1. Zn₅MgS₅Se (space group Pm), V(S)⁰ defect (site 5 of 5), 24-atom cell, from the pure elements: PET-OMAD-S (machine-learned potential) defect formation enthalpy ΔHf 3.64 eV
2. PdCoZr₄ (space group P4/mcc), V(Pd)⁰ defect, 24-atom cell, from the pure elements: PET-OMat-S (machine-learned potential) defect formation enthalpy ΔHf 2.58 eV
3. CrMn₂GeS₆ (space group R3), Geᵢ⁰ defect, 30-atom cell, from the pure elements: r2SCAN (remark: doubtful) defect formation enthalpy ΔHf 0.55 eV
4. ordered Mg₇In₀.₅Ga₀.₅ (space group P4/mmm), Nᵢ⁰ defect, 64-atom cell, from the pure elements: MACE-MPA-0 (machine-learned potential) defect formation enthalpy ΔHf -1.24 eV
5. ZnBa₂O₂Cl₂ (space group C2/m), V(O)⁰ defect, 28-atom cell, from the pure elements: r²SCAN+rVV10 defect formation enthalpy ΔHf 4.67 eV
6. ordered In₀.₆₂₅Ga₀.₃₇₅As (space group P3m1), As(Ga)⁰ defect, 32-atom cell, from the pure elements: r²SCAN+rVV10 (remark: doubtful: it includes the strain energy of another functional's geometry) defect formation enthalpy ΔHf 1.89 eV
7. Al₅W (space group P-1), V(W)⁰ defect, 36-atom cell, W-rich: HSE06 (remark: doubtful: it includes the strain energy of another functional's geometry) defect formation enthalpy ΔHf 2.70 eV
8. Ga₂In₆TeSe₇, Ga(Se)⁰ defect (site 4 of 7) in a sheet, 32-atom cell, from the pure elements: HSE06 (remark: doubtful: it includes the strain energy of another functional's geometry) defect formation enthalpy ΔHf 3.39 eV
9. ordered CdS₀.₅Te₀.₅ (space group Pmn2₁), V(Cd)⁰ defect (next to 3 S and 1 Te), 32-atom cell, from the pure elements: PBEsol defect formation enthalpy ΔHf 2.96 eV
10. WTaS₂Se₂ (space group P3m1), Se(W)⁰ defect, 24-atom cell, from the pure elements: LDA (remark: doubtful: it includes the strain energy of another functional's geometry) defect formation enthalpy ΔHf 4.61 eV
11. KNa2YI6 (space group R3), neutral H interstitial, 30-atom cell, from the pure elements: HSE06 (remark: doubtful: it includes the strain energy of another functional's geometry) defect formation enthalpy ΔHf 2.08 eV
12. GaIn₃P₃Sb (space group Amm2), P(Ga)⁰ defect, 32-atom cell, from the pure elements: r²SCAN+D3(BJ) (remark: doubtful: it includes the strain energy of another functional's geometry) defect formation enthalpy ΔHf 2.41 eV